Computed values

The reaction AlH3(NMe3) → AlH3* + NMe3 (AlH3(NMe3) = trihydrido(trimethylamine)aluminium) on a-SiO2 with an OH site density of 4.1 sites/nm² (1.45 nm² supercell, gas pressure 10 Pa) was studied in transition-state theory on optB88-vdW//r2SCAN+rVV10 (remark: r2SCAN+rVV10 missed its lab check on sticking probabilities; one patch of a glass that a learned potential made; the saddle may be that of another motion; the slab has a lower form), where its log10 of the rate constant of the reaction from the adsorbed state in s⁻¹ (250 °C) equals 5.3.
Within transition-state theory on r2SCAN+rVV10, the reaction [C6H5O]* + Ru(EtCp)2 → EtCp* + [C6H5O]Ru(EtCp) (Ru(EtCp)2 = bis(ethylcyclopentadienyl)ruthenium) at a full inhibitor layer of phenol (bound by phenol → C6H5O* + H*; 1.7 per nm²), less one molecule per cell, on non-crystalline Si3N4 with 4.3 surface NH2 and 4.3 surface NH per square nanometer (1.16 nm² supercell, gas pressure 10 Pa) (remark: not checked against measurements; from a constrained structure, not a true saddle; its edge-sharing tetrahedra may be unusually reactive; one patch of a glass that a learned potential made; the slab has a lower form; with estimated vibrations) is found to have a log10 of the prefactor of the reaction from the adsorbed state in s⁻¹ (250 °C) of 12.9 and a log10 of the rate constant of the reaction from the adsorbed state in s⁻¹ (250 °C) of -39.6.
Within r2SCAN+rVV10, the reaction Ru(tmm)(CO)3 → Ru(tmm)(CO)2* + CO* (Ru(tmm)(CO)3 = tricarbonyl(trimethylenemethane)ruthenium) at a full inhibitor layer of p-toluidine (bound by toluidine → C7H8N* + ½ H2; 4.0 per nm²), less one molecule per cell, on bare Cu(111) slab (slab cell with a surface area of 1.48 nm²) (remark: the inhibitors move aside, over an unknown barrier) is found to have a reacting Ru-C distance at the transition state of 2.41 Å and a reacting C-Cu distance at the transition state of 1.88 Å.
Within r2SCAN+rVV10, triethylaluminium adsorbed on a full inhibitor layer of aniline (bound by aniline → C6H6N* + ½ H2; 2.7 per nm²) on bare W(110) slab (slab cell with a surface area of 1.48 nm²) is found to have a shortest distance from the molecule's Al to an inhibitor's N of 2.06 Å, a height of the precursor's Al above the undisturbed layer's top heavy atom of -0.4 Å and a net Bader charge of the adsorbed molecule of 0.00 e.
Within transition-state theory on r2SCAN+rVV10, the reaction Si3H8 → SiH2(SiH3)* + SiH3* on a-HfO2 with an OH site density of 6.7 sites/nm² (1.19 nm² supercell, gas pressure 10 Pa) (remark: this method missed its lab check on sticking probabilities; a higher saddle may lie on the way; a lower path may exist; one patch of a glass that a learned potential made; other bonds change too; the product can fall back, so it assumes a further step that takes 1 s; with estimated vibrations) is found to have a log10 of the net rate per site in s⁻¹, ignoring competing reactions (150 °C) of -8.8, a log10 of the net rate per site in s⁻¹, ignoring competing reactions (250 °C) of -10.0, a log10 of the net rate per site in s⁻¹, ignoring competing reactions (350 °C) of -10.8 and a log10 of the net rate per site in s⁻¹, ignoring competing reactions (450 °C) of -11.3.
Tetrakis(dimethylamido)hafnium adsorbed on clean distorted cubic-phase TaN(100) (slab cell with a surface area of 1.54 nm²) was studied in r2SCAN+rVV10 (remark: a structure isn't fully relaxed; includes a rearrangement of the surface; the ideal slab's distortion is peculiar to this cell), where its change in the cell's dipole moment on adsorption (positive if its positive end points outward) equals 0.37 e Å, its change in work function on adsorption equals -0.50 eV, its zero-point correction to the adsorption energy equals 0.14 eV and its harmonic entropy of adsorption (250 °C, 1 bar) equals -305 J/(mol K).
The reaction O-H* + Ru(cymene)(chd) → O-Ru(cymene)(chd·H)* (Ru(cymene)(chd) = (1,3-cyclohexadiene)(p-cymene)ruthenium) on TiN(111) + 1 ML O (next-layer N sites) + 1/3 ML H (on O) (slab cell with a surface area of 0.93 nm²) was studied in RPBE//r2SCAN+rVV10 (remark: not checked against measurements), where its reaction energy (from the separated reactants to the adsorbed products) equals 1.79 eV.
MoO2Cl2 adsorbed on a full inhibitor layer of benzoic acid (bound by PhCOOH → C7H5O2* + ½ H2; 2.0 per nm²) on bare Mo(110) (1.54 nm² cell) was studied in rev-vdW-DF2//r2SCAN+rVV10 (remark: not checked against measurements), where its molecular adsorption energy (negative if bound) equals -1.96 eV.
The reaction Cu(hfac)2 → Cu(hfac)* + hfac* (Cu(hfac)2 = bis(hexafluoroacetylacetonato)copper) on bare Ru(0001) slab (1.57 nm² supercell, gas pressure 10 Pa) was studied in transition-state theory on optB88-vdW//r2SCAN+rVV10 (remark: r2SCAN+rVV10 missed its lab check on sticking probabilities; a higher saddle may lie on the way; an unconfirmed saddle; crowded by its periodic images; the adsorbed molecule has a nearly broken bond; the product can fall back, so it assumes a further step that takes 1 s; with estimated vibrations), where its log10 of the net rate per site in s⁻¹, ignoring competing reactions (150 °C) equals -5.6, its log10 of the net rate per site in s⁻¹, ignoring competing reactions (250 °C) equals -4.3, its log10 of the net rate per site in s⁻¹, ignoring competing reactions (350 °C) equals -3.4 and its log10 of the net rate per site in s⁻¹, ignoring competing reactions (450 °C) equals -2.7.
Within transition-state theory on optB88-vdW//r2SCAN+rVV10, the reaction [C6H6N]* + MoO2Cl2 → Cl* + [C6H6N]MoO2Cl at a full inhibitor layer of aniline (bound by aniline + OH* → C6H6N* + H2O; 3.3 per nm²), less one molecule per cell, on hydroxylated h-La2O3(0001) with 10.0 OH nm⁻² (1.20 nm² supercell, gas pressure 10 Pa) (remark: not checked against measurements; from a constrained structure, not a true saddle; the products lie above the transition state; the slab has a lower form; the surface has many forms, and lower ones may exist; with estimated vibrations) is found to have a log10 of the net rate per site in s⁻¹, ignoring competing reactions (250 °C) of 4.2, a log10 of the net rate per site in s⁻¹, ignoring competing reactions (400 °C) of 4.2 and a log10 of the net rate per site in s⁻¹, ignoring competing reactions (550 °C) of 4.1.
The reaction [C2H5O]* + HfCl4 → Cl* + [C2H5O]HfCl3 at a full inhibitor layer of ethanol (bound by EtOH + OH* → C2H5O* + H2O; 3.4 per nm²), less one molecule per cell, on native oxide of molybdenum, modeled as amorphous MoO3 with 4.1 OH per nm² (slab cell with a surface area of 1.46 nm²) was studied in r2SCAN+rVV10 (remark: not checked against measurements; one patch of a glass that a learned potential made; other bonds change too), where its reaction energy (from the separated reactants to the separated products) equals 0.16 eV.
H2 adsorbed on hydroxylated monoclinic ZrO2(-111), with 4.5 bridging OH per nm², carrying the product of O-H* + Ru(PhEt)(Et-chd) → O-Ru(PhEt)(Et-chd·H)* (1.33 nm² cell, gas at 10 Pa) was studied in transition-state theory on optB88-vdW//r2SCAN+rVV10 (remark: not checked against measurements), where its log10 of the equilibrium fractional coverage by the intact molecule, ignoring reactions (250 °C) equals -7.4.